DFT results

Rb2NbCl3F [Immm] by r2SCAN (remark: doubtful: two programs disagree under PBEsol) → mean bond length between the Nb site and its 2 nearest neighbours 2.154 Å